Simulation summary

| crystal | space group | case | theory | remark | result |
|---|---|---|---|---|---|
| the reaction acac* + O* → CH3C(O)CHC(CH2)O* + OH* on Ru(10-15) | - | acac: acetylacetonate | optB88-vdW//rev-vdW-DF2 | not checked against measurements | ΔE of reaction with adsorbates at infinite separation 0.11 eV |
| amorphous InGaZnO_x (In/Ga/Zn molar ratio 3/1/2) | - | In atom (bonded to 6 O at 2.14 to 2.38 Å), defect-free, quenched sample 7 | LAK on r2SCAN geometries | such values missed their lab check, which had only other elements; a learned potential made the glass | ¹¹⁵In nuclear quadrupole coupling constant (C_Q) -131 MHz |
| missing O atom near the interface of amorphous ZrO2 with amorphous SiO2 | - | 3.1 Å into the amorphous SiO2 from interface 1, at a site bonded to 2 Si | HSE06 | one site in one model; this method missed its lab check | thermodynamic transition level ε(+2/0) relative to the valence band maximum of amorphous ZrO2 2.85 eV; E_CBM(a-ZrO2) − ε(+2/0) 2.21 eV; thermodynamic transition level ε(+2/0) relative to the valence band maximum of amorphous SiO2 3.61 eV; E_CBM(a-SiO2) − ε(+2/0) 3.87 eV |
| titanium trialuminide | I4/mmm | germanium diffusion by exchange with a vacancy, on Al's site, paired with a vacancy of Al | optB86b-vdW on r2SCAN geometries | not checked against measurements; an upper bound; activation energies built on it missed their lab check | migration barrier within the (001) plane 0.86 eV; upper bound on the migration barrier for three-dimensional diffusion 1.18 eV; energy of the highest solute–vacancy exchange transition state above the lowest-energy solute–vacancy pair 0.68 eV |
| gaseous TiF3(NH2) | - | name: amidotrifluorotitanium | binary-encounter-Bethe (BEB) theory on Hartree-Fock orbitals with an ωB97M-V threshold | not checked against measurements; Hartree-Fock's electronic state may differ from DFT's | electron-impact total ionization cross section (TICS) at 12 eV 0.0974 Å²; electron-impact total ionization cross section (TICS) at 15 eV 0.369 Å²; electron-impact total ionization cross section (TICS) at 20 eV 1.21 Å²; electron-impact total ionization cross section (TICS) at 30 eV 3.63 Å²; electron-impact total ionization cross section (TICS) at 50 eV 6.19 Å²; electron-impact total ionization cross section (TICS) at 70 eV 7.28 Å² |
| amorphous InGaZnO_x (In/Ga/Zn molar ratio 1/3/2) | - | O atom (neighbours Ga at 1.85 Å (which has 4 O), Ga at 1.87 Å (4 O), Zn at 2.02 Å (4 O)), defect-free, quenched sample 1, rearranged to a lower form, 1 eV broadening, energy scale calibrated to ZnO's measured peak | LAK with a full core hole on r2SCAN geometries | such values missed their lab check; a learned potential made the glass | O K-edge absorption onset at a cross section of 0.25 Mb 532.68 eV; normalized first moment of the O K-edge XAS spectrum over 528–548 eV 538.38 eV; E_peak (O K-edge XAS, peak 1 of 2) 535.2 eV; O K-edge absorption peak energy (2nd of 2 peaks) 543.9 eV |
| adsorbate-free Mo(110) surface | - | ordered monolayer of the thiol C11H22S (R-SH → RS* + ½ H2, R = undec-10-enyl), 4.09 molecules per nm², 2 per cell | optB88-vdW on rev-vdW-DF2 geometries | not checked against measurements; noisy by about 0.05 eV | work function Φ of the uncoated substrate 4.86 eV |
| reaction in water of the H2PO4⁻ anion with the silicon nitride model compound Si(OH)3-NHSiH3 to break the Si–N bond | - | 3 further explicit waters, etchant at 1 mol/L, associative path | r2SCAN-D4/SMD//B3LYP-D4 | this method missed its lab check; the change with temperature is unreliable; ωB97M-V's Si-N barriers are far below those from measured etch rates | log10 of the reaction rate per bond in 1/s from the Eyring equation at 80 °C with 1 M etchant 3.2; log10 of the reaction rate per bond in 1/s from the Eyring equation at 160 °C with 1 M etchant 3.1 |
| glassy InGaZnO4 | - | O atom (neighbours Ga at 1.87 Å (which has 3 O), Ga at 2.00 Å (5 O), In at 2.07 Å (4 O); 2.39 Å from the defect) at an O vacancy (charge +1; the missing O was bonded to 2 In, 1 Ga and 1 Zn; nearest metals Ga at 1.7 Å, In at 2.4 Å, Zn at 2.6 Å, In at 2.8 Å and Zn at 3.2 Å) | r2SCAN | not checked against measurements; a learned potential made the glass; this form is never the stable one in HSE06 | ¹⁷O isotropic hyperfine coupling constant -60.6 MHz; smallest-magnitude principal value of the ¹⁷O hyperfine tensor -47.5 MHz; principal value of A(¹⁷O) with the second-largest magnitude -48.3 MHz; largest-magnitude principal value of the ¹⁷O hyperfine tensor -85.9 MHz |
| surface reaction CH2CHCHCO(ads) + O(ads) → CHCHCHCO(ads) + OH(ads) on Rh(111) | - | - | rev-vdW-DF2 | - | carbon-hydrogen distance in the activated complex (bond being broken) 1.45 Å; H-O bond length in the transition state (forming bond) 1.32 Å; imaginary frequency of the transition state (magnitude, rigid slab) 1619 cm^-1; q_ads(TS), net Bader charge -1.19 e; zero-point energy contribution to the forward activation barrier -0.21 eV |
| gas-phase reaction WF6 + Si(NH2)4 → W(NHSi(NH2)3)F5 + HF | - | second reactant: a molecular model of an amino group; surface modeled: silicon nitride | ωB97X-D3(BJ) | - | newly formed W–N bond distance in product 1 1.90 Å; W-N Mayer BO (bond formed, product 1) 1.41; charge on W in the first product from Hirshfeld population analysis 0.91 e; H-F bond length in the second product (bond formed by the reaction) 0.93 Å; Mayer bond order of the new H-F bond in the second product 0.97 |
| amorphous Al2O3 with 7.2 OH per 100 Å² of surface | - | reaction O-H* + AlMe2(OiPr) → O-AlMe(OiPr)* + CH4 (AlMe2(OiPr) = isopropoxodimethylaluminium) at a full inhibitor layer of bis(dimethylamino)dimethylsilane (bound by SiMe2(NMe2)2 + H* → SiC4H12N* + C2H7N; 1.8 per nm²), less one molecule per cell,, 1.11 nm² cell, gas at 10 Pa | transition-state theory on optB88-vdW//r2SCAN+rVV10 | not checked against measurements; one patch of a glass that a learned potential made; the slab has a lower form; with estimated vibrations | Ea(from adsorbed state, 250 °C) in the Arrhenius rate law 0.56 eV; log10 k_fwd (k_fwd in s⁻¹, adsorbed reactant) at 250 °C 8.5; lg(k_rev/s⁻¹), T = 250 °C -1.4; log10 of the reaction probability at 250 °C 0.0 |